* GaNi6Si (space group P4/mmm): r²SCAN theoretical density 8.70 g/cm3, decomposition energy (negative if stable) -1 meV/atom, cohesive energy per atom 4.79 eV atom⁻¹, density of states at the Fermi energy 0.63 per eV per atom
* ZrHf2N4 (space group Pnma): r2SCAN+rVV10 theoretical density 10.40 g/cm3, decomposition energy (negative if stable) 51 meV/atom, cohesive energy per atom 7.39 eV atom⁻¹
* LaNiCd (space group P-62m): GGA-PBEsol theoretical density 8.10 g/cm3, decomposition energy (negative if stable) 33 meV/atom, density of states at the Fermi energy 0.76 per eV per atom
* ZrCs2F6 (space group P-3m1): r²SCAN theoretical density 4.43 g/cm3, decomposition energy (negative if stable) -36 meV/atom, cohesive energy per atom 5.06 eV atom⁻¹
* V2GeC MAX phase: r²SCAN theoretical density 6.60 g/cm3, decomposition energy (negative if stable) -20 meV/atom, cohesive energy per atom 5.75 eV atom⁻¹, density of states at the Fermi energy 0.62 per eV per atom; vs experiment: density 6.5 g/cm³
* Zr2CuSb3 (space group P-4m2): HSEsol theoretical density 7.91 g/cm3, decomposition energy (negative if stable) 69 meV/atom
* alpha-MnB2O4: r2SCAN+U theoretical density 4.00 g/cm3, decomposition energy (negative if stable) 20 meV/atom
* Pt2MnCa2 (space group Immm): r²SCAN theoretical density 8.13 g/cm3, decomposition energy (negative if stable) -21 meV/atom, cohesive energy per atom 4.61 eV atom⁻¹, density of states at the Fermi energy 0.47 per eV per atom
* KClO2 (space group Cmcm): r²SCAN theoretical density 2.48 g/cm3, decomposition energy (negative if stable) 362 meV/atom, cohesive energy per atom 2.73 eV atom⁻¹
* Hf2Ba3O7 (space group I4/mmm): r²SCAN theoretical density 7.70 g/cm3, decomposition energy (negative if stable) -1 meV/atom, cohesive energy per atom 6.75 eV atom⁻¹
* h-FeYO3 (space group P6_3/mmc): r²SCAN theoretical density 5.11 g/cm3, decomposition energy (negative if stable) 38 meV/atom, cohesive energy per atom 6.24 eV atom⁻¹; vs experiment: FeYO3 (perovskite, Pnma): density 5.667 g/cm³ (from unit-cell volume)
* GaMnCuSe3 (space group Cm): r2SCAN+rVV10 theoretical density 5.22 g/cm3, decomposition energy (negative if stable) 30 meV/atom, cohesive energy per atom 3.78 eV atom⁻¹
* GaCuSeS (space group I2_12_12_1): r²SCAN theoretical density 5.04 g/cm3, decomposition energy (negative if stable) 8 meV/atom, cohesive energy per atom 3.69 eV atom⁻¹
* Al2BaAs2O7 (space group R32): r²SCAN theoretical density 3.83 g/cm3, decomposition energy (negative if stable) -14 meV/atom, cohesive energy per atom 5.45 eV atom⁻¹
* ZnIn2SnO6 (space group R3): r2SCAN+rVV10 theoretical density 7.09 g/cm3, decomposition energy (negative if stable) 33 meV/atom, cohesive energy per atom 4.59 eV atom⁻¹
* Fe4O5 (space group Cmcm): r2SCAN+U theoretical density 5.58 g/cm3, decomposition energy (negative if stable) 68 meV/atom
* Co6FeMn5 (space group Cmmm): r²SCAN theoretical density 8.15 g/cm3, cohesive energy per atom 4.22 eV atom⁻¹
* Co4Fe3Ge2 (space group P-3m1): r²SCAN theoretical density 8.74 g/cm3, decomposition energy (negative if stable) 34 meV/atom, cohesive energy per atom 4.67 eV atom⁻¹, density of states at the Fermi energy 0.53 per eV per atom
* Pt2S3 (space group R-3m): optB86b-vdW theoretical density 9.02 g/cm3, decomposition energy (negative if stable) 48 meV/atom, density of states at the Fermi energy 0.23 per eV per atom
* MnAl6 (space group Cmcm): r²SCAN theoretical density 3.39 g/cm3, decomposition energy (negative if stable) 16 meV/atom, cohesive energy per atom 3.66 eV atom⁻¹, density of states at the Fermi energy 0.30 per eV per atom; vs experiment: density 3.27 g/cm³ (single crystal, contains slight Zn, Zn0.03Mn0.96Al6)
* double perovskite MoZnSr2O6 (space group I4/m): r²SCAN theoretical density 5.79 g/cm3, decomposition energy (negative if stable) 3 meV/atom, cohesive energy per atom 5.37 eV atom⁻¹
* kyawthuite (BiSbO4) (space group C2/c): r²SCAN theoretical density 8.31 g/cm3, decomposition energy (negative if stable) -73 meV/atom, cohesive energy per atom 4.21 eV atom⁻¹
* Mg5Se4S (space group I-4): r²SCAN theoretical density 3.05 g/cm3, decomposition energy (negative if stable) 13 meV/atom, cohesive energy per atom 3.66 eV atom⁻¹
* AlCuTeS (space group Cc): r2SCAN+rVV10 theoretical density 4.68 g/cm3, decomposition energy (negative if stable) 43 meV/atom, cohesive energy per atom 4.01 eV atom⁻¹
* InScTe3 (space group R3m): r2SCAN+rVV10 theoretical density 5.46 g/cm3, decomposition energy (negative if stable) 12 meV/atom, cohesive energy per atom 3.79 eV atom⁻¹
* Sc6Te2Se (space group P-62m): r²SCAN theoretical density 5.15 g/cm3, decomposition energy (negative if stable) 29 meV/atom, cohesive energy per atom 4.47 eV atom⁻¹, density of states at the Fermi energy 0.38 per eV per atom
* AgGaSe2O8 (space group R-3): r2SCAN+rVV10 theoretical density 5.29 g/cm3, decomposition energy (negative if stable) 16 meV/atom, cohesive energy per atom 3.79 eV atom⁻¹
* β-GaO2H (space group Pmn2_1): r²SCAN theoretical density 5.41 g/cm3, decomposition energy (negative if stable) 14 meV/atom, cohesive energy per atom 4.42 eV atom⁻¹; vs experiment: GaO2H (orthorhombic, Pnma): density 5.23 g/cm³ (298 K)
* cubic perovskite SnMgO3: r²SCAN theoretical density 5.03 g/cm3, decomposition energy (negative if stable) 655 meV/atom, cohesive energy per atom 4.36 eV atom⁻¹
* CaNiIn5 (space group P4/mmm): r²SCAN theoretical density 7.04 g/cm3, decomposition energy (negative if stable) 17 meV/atom, cohesive energy per atom 3.00 eV atom⁻¹, density of states at the Fermi energy 0.36 per eV per atom
* NiAlTeO6 (space group P1): r2SCAN+U theoretical density 5.38 g/cm3, decomposition energy (negative if stable) 201 meV/atom
* Ru3Ca2B5 (space group C2): r²SCAN theoretical density 5.27 g/cm3, decomposition energy (negative if stable) -36 meV/atom, cohesive energy per atom 5.86 eV atom⁻¹, density of states at the Fermi energy 0.24 per eV per atom